Calculated properties

Within PBE+D3(BJ), As2STe2 (R3m) is found to have an atomic volume of 24 A^3/atom.